Simulation summary

With PBEsol on r²SCAN geometries, we obtain for In on Ta's site in amorphous Ta4N5 (mean over sites) (remark: not checked against measurements; a learned potential made the glass) a substitution energy (against bulk In and bulk Ta) of 3.26 eV.